compound	case	theory	remark	size of the quadrupole coupling C_Q of ¹⁷O (mean over the 9 sites where it's bonded to 2 In, 1 Ga and 1 Zn) [MHz]	mean magnitude of the ¹⁷O quadrupolar coupling constant C_Q over the 6 sites coordinated by 3 In and 1 Ga [MHz]	mean magnitude of the ¹⁷O quadrupolar coupling constant C_Q over the 4 sites coordinated by 3 In and 1 Zn [MHz]	mean magnitude of the ¹⁷O quadrupolar coupling constant C_Q over the 6 sites coordinated by 1 In and 2 Ga [MHz]	size of the quadrupole coupling C_Q of ¹⁷O (mean over the 6 sites where it's bonded to 1 In, 1 Ga and 1 Zn) [MHz]	size of the quadrupole coupling C_Q of ¹⁷O (mean over the 9 sites where it's bonded to 1 In, 1 Ga and 2 Zn) [MHz]
amorphous InGaZnO₄	O atom (of those within 4 Å) whose 1s level changes most at an O vacancy (charge +2)	r2SCAN	such values missed their lab check; a learned potential made the glass; some sites include a lasting rearrangement of the glass	2.83	2.95	2.54	5.60	5.36	2.73